Q: What does r²SCAN+SOC give for the In_{V} defect in B2 RuV [Pm-3m] (substituted fraction x = 1/16)?
A: The density of states within about 0.4 eV of the Fermi level is 1.341 states/eV per atom.